Computed values

H abstraction from CH₃OH* forming CH₂OH* and H* on Ir(111) functionalized with 1.9 acac per nm², 1.61 nm² cell, acac: acetylacetonate; r2SCAN+rVV10//rev-vdW-DF2 (remark: the same calculation in rev-vdW-DF2 missed its lab check on clean surfaces' barriers; the clean surface's cell may differ in width); energy of the transition state less that on the clean surface, both relative to the gas: -0.15 eV
reaction N2H4* → 2 NH2* on Ru(0001) precovered with 1.3 chd per nm², 1.59 nm² cell, chd: 1,3-cyclohexadiene; RPBE//rev-vdW-DF2 (remark: the search may have missed a lower arrangement of the layer; the clean surface's cell may differ in width); energy of the transition state less that on the clean surface, both relative to the gas: 0.41 eV
reaction HCOOH* → HCO* + OH* on Rh(111) precovered with 1.3 hfac per nm², 1.57 nm² cell, hfac: hexafluoroacetylacetonate; optB88-vdW//rev-vdW-DF2 (remark: the same calculation in rev-vdW-DF2 missed its lab check on clean surfaces' barriers; the barrier may be too high, as the path starts above the reactants' lowest state; the clean surface's value is doubtful; the clean surface's cell may differ in width); energy of the transition state less that on the clean surface, both relative to the gas: -0.11 eV
the reaction chd* → cyclo[CH2CHCHCHCHCH]* + H* on Mo(110) precovered with 2.9 (CH3)3CN per nm², 1.75 nm² cell, chd: 1,3-cyclohexadiene; optB88-vdW//rev-vdW-DF2 (remark: the same calculation in rev-vdW-DF2 missed its lab check on clean surfaces' barriers; the clean surface's cell may differ in width); energy of the transition state less that on the clean surface, both relative to the gas: 1.33 eV